crystal; system; method; remark; Ga 2p ΔBE spread (1σ over the 8 selected sites that are Ga) [eV]; In 3d ΔBE spread (1σ over the 18 selected sites that are In) [eV]
melt-quenched amorphous InGaZnO4 (quench rate 3 K/ps); metal atom (of those within 4 Å) whose 1s level changes most at interstitial H (charge +1); HSE06 ΔSCF on r²SCAN geometries; "not checked against measurements; a learned potential made the glass; some sites include a lasting rearrangement of the glass"; 0.34; 0.25